InLu2O6Sn3 (C2/m, monoclinic) ((010) plane strained biaxially by -3%) was studied in DFT-r2SCAN, where its longest O–neighbour distance in the first coordination sphere equals 2.233 Å and its lattice strain Δd/d_0 of the (010) planes equals 2.871 %.
Within DFT-HSE06, Li2O (Pnma) is found to have a longest O–neighbour distance in the first coordination sphere of 2.063 Å.
Within r²SCAN+D3(BJ), O8PtSSe (Cm, monoclinic) ((010) plane strained biaxially by -1.6%) is found to have a longest O–neighbour distance in the first coordination sphere of 1.717 Å.
Within DFT-r2SCAN, BiPO4 (Cmcm) (at 2 GPa) is found to have a longest O–neighbour distance in the first coordination sphere of 1.548 Å and a volumetric change of -2.326 %.
BrCl2NbO (C2/m, monoclinic) (pressurized to 8 GPa) was studied in r²SCAN+D3(BJ), where its longest O–neighbour distance in the first coordination sphere equals 1.889 Å and its volumetric change equals -19.41 %.
barium zincate (Cmcm, orthorhombic) ((010) plane strained biaxially by +3%) was studied in DFT-r2SCAN, where its longest O–neighbour distance in the first coordination sphere equals 2.038 Å and its lattice strain Δd/d_0 of the (010) planes equals -2.123 %.
Within DFT-HSE06, CoO6Pt3 (Cmmm, orthorhombic) (pressurized to 2 GPa) (remark: not the ground state) is found to have a longest O–neighbour distance in the first coordination sphere of 2.164 Å and a volumetric change of -0.851 %.
Within DFT-r2SCAN, BiFO2Pb (P21/m, monoclinic) (uniaxially strained by +1.5% along [001]) is found to have a longest O–neighbour distance in the first coordination sphere of 2.448 Å.
Within DFT-r2SCAN, theta-alumina (pressurized to 4.5 GPa) is found to have a longest O–neighbour distance in the first coordination sphere of 1.980 Å and a volumetric change of -2.077 %.
silica (C2221, orthorhombic) was studied in DFT-r2SCAN, where its longest O–neighbour distance in the first coordination sphere equals 1.614 Å.
Within DFT-PBEsol, CoCrCu2O4 (C2/m, monoclinic) ((001) plane strained biaxially by -2.4%) is found to have a longest O–neighbour distance in the first coordination sphere of 1.955 Å and a lattice strain Δd/d_0 of the (001) planes of 1.436 %.
Within DFT-r2SCAN, potassium niobate (Amm2, orthorhombic) ((010) plane strained biaxially by -1.6%) is found to have a longest O–neighbour distance in the first coordination sphere of 1.965 Å and a lattice strain Δd/d_0 of the (010) planes of 0.990 %.
Bi4O7 (P-1, triclinic) was studied in DFT-r2SCAN, where its longest O–neighbour distance in the first coordination sphere equals 2.660 Å.
calcium tungstate (P2/c, monoclinic) ((100) plane strained biaxially by -0.8%) was studied in DFT-r2SCAN, where its longest O–neighbour distance in the first coordination sphere equals 2.385 Å and its lattice strain Δd/d_0 of the (100) planes equals 0.575 %.
Within DFT-r2SCAN, HfO8SrV2 (C2/m, monoclinic) (uniaxially strained by +0.75% along [001]) is found to have a longest O–neighbour distance in the first coordination sphere of 1.752 Å and a mean transverse normal strain of -0.215 %.
β-gallium oxide ((001) plane strained biaxially by +2%) was studied in DFT-r2SCAN, where its longest O–neighbour distance in the first coordination sphere equals 2.103 Å and its lattice strain Δd/d_0 of the (001) planes equals -1.153 %.
Within DFT-r2SCAN, Al8CaCdO14 (C2, monoclinic) (uniaxially strained by +0.75% along [010]) is found to have a longest O–neighbour distance in the first coordination sphere of 1.802 Å.
Within DFT-r2SCAN, beta-NOTa ((010) plane strained biaxially by -0.8%) is found to have a longest O–neighbour distance in the first coordination sphere of 2.154 Å and a lattice strain Δd/d_0 of the (010) planes of 0.538 %.
lithium orthotantalate (C2/m, monoclinic) ((001) plane strained biaxially by +2%) was studied in DFT-r2SCAN, where its longest O–neighbour distance in the first coordination sphere equals 2.470 Å and its lattice strain Δd/d_0 of the (001) planes equals -0.898 %.
Within DFT-r2SCAN, cesium peroxide (Cmce, orthorhombic) (uniaxially strained by +1.5% along [010]) is found to have a longest O–neighbour distance in the first coordination sphere of 1.495 Å and a mean transverse normal strain of -0.402 %.
Within DFT-r2SCAN, tantalum pentoxide (Pmmn, orthorhombic) ((001) plane strained biaxially by -2%) is found to have a longest O–neighbour distance in the first coordination sphere of 2.165 Å and a lattice strain Δd/d_0 of the (001) planes of 1.418 %.
Cs2I2KNaO (Immm, orthorhombic) ((001) plane strained biaxially by +1.2%) was studied in DFT-r2SCAN, where its longest O–neighbour distance in the first coordination sphere equals 2.451 Å and its lattice strain Δd/d_0 of the (001) planes equals -0.429 %.
Within DFT-r2SCAN, monoclinic HfO2 (P21/c) (+3% uniaxial strain along [001], other dimensions held) is found to have a longest O–neighbour distance in the first coordination sphere of 2.288 Å.
Ca2MgO3 (Immm, orthorhombic) (pressurized to 1.5 GPa) was studied in DFT-r2SCAN, where its longest O–neighbour distance in the first coordination sphere equals 2.405 Å and its volumetric change equals -1.145 %.
Within DFT-HSE06, C2LiO2 (C2/m, monoclinic) ((010) plane strained biaxially by +2%) is found to have a longest O–neighbour distance in the first coordination sphere of 1.250 Å and a lattice strain Δd/d_0 of the (010) planes of -1.052 %.
CaTi2O4-type magnesium aluminate (uniaxially strained by +0.75% along [100]) was studied in DFT-r2SCAN, where its longest O–neighbour distance in the first coordination sphere equals 2.019 Å and its mean transverse normal strain equals -0.091 %.
Ba2CuO3 (Immm, orthorhombic) ((001) plane strained biaxially by -1.5%) was studied in DFT-r2SCAN, where its longest O–neighbour distance in the first coordination sphere equals 2.028 Å and its lattice strain Δd/d_0 of the (001) planes equals 1.205 %.
Ca3CdO4 (Pmmm, orthorhombic) ((001) plane strained biaxially by -1%) was studied in DFT-r2SCAN, where its longest O–neighbour distance in the first coordination sphere equals 2.395 Å and its lattice strain Δd/d_0 of the (001) planes equals 0.688 %.
Within DFT-r2SCAN, InNbO4 (Pnc2) is found to have a longest O–neighbour distance in the first coordination sphere of 2.199 Å.
Lu2Si2O7 (C2/m) (at 8 GPa) was studied in DFT-r2SCAN, where its longest O–neighbour distance in the first coordination sphere equals 1.619 Å and its volumetric change equals -4.739 %.
La6OSTe4 (C2/m, monoclinic) (pressurized to 4 GPa) was studied in DFT-r2SCAN, where its longest O–neighbour distance in the first coordination sphere equals 2.708 Å and its volumetric change equals -5.272 %.
sinoite (disilicon dinitride oxide) was studied in DFT-r2SCAN, where its longest O–neighbour distance in the first coordination sphere equals 1.625 Å.